Computed values

When barium zinc pyrophosphate (P-1, #2) is calculated with r²SCAN, the electronic permittivity is 2.84, the ionic permittivity is 5.93, the refractive index is 1.69, the birefringence is 0.047, the reflectance below the gap is 0.065 and the electronic polarisability is 13.1 Å³ per formula unit.
We ran HSE on AuBiO2 (P21/m, #11) and found that its electronic permittivity is 6.10, its refractive index is 2.47, its birefringence is 0.180, its reflectance below the gap is 0.180 and its electronic polarisability is 10.5 Å³ per formula unit.
Measurements on NaHF2 (R-3m) find a refractive index of 1.33 (single crystal, at 589 nm, along c). We ran HSE on sodium bifluoride (Pnnm, #58) and found that its electronic permittivity is 1.71, its refractive index is 1.31, its birefringence is 0.053, its reflectance below the gap is 0.018 and its electronic polarisability is 1.98 Å³ per formula unit.
When Sr2FeAl3O8 (P21) is calculated with r²SCAN+U and HSE06, the electronic permittivity is 2.89, the ionic permittivity is 6.05, the refractive index is 1.70, the birefringence is 0.023, the reflectance below the gap is 0.067 and the electronic polarisability is 18.2 Å³ per formula unit.
When calcium hexafluoroplatinate (P-31c, #163) is calculated with r²SCAN, the electronic permittivity is 2.42, the ionic permittivity is 2.28, the refractive index is 1.56, the birefringence is 0.029, the reflectance below the gap is 0.047 and the electronic polarisability is 8.89 Å³ per formula unit.
We ran r²SCAN+U and HSE06 on BaMo2O14P3 (Cc, #9) and found that its electronic permittivity is 3.61, its ionic permittivity is 7.27, its refractive index is 1.90, its birefringence is 0.212, its reflectance below the gap is 0.096 and its electronic polarisability is 30.2 Å³ per formula unit.
We ran r²SCAN and HSE06 on CuO8P2Sr2 (C2/m, #12) and found that its electronic permittivity is 2.65, its ionic permittivity is 3.79, its refractive index is 1.63, its birefringence is 0.077, its reflectance below the gap is 0.057 and its electronic polarisability is 15.7 Å³ per formula unit.
We ran HSE on Bi(SeO3)Cl (P212121) and found that its electronic permittivity is 3.91, its refractive index is 1.98, its birefringence is 0.185, its reflectance below the gap is 0.108 and its electronic polarisability is 13.3 Å³ per formula unit.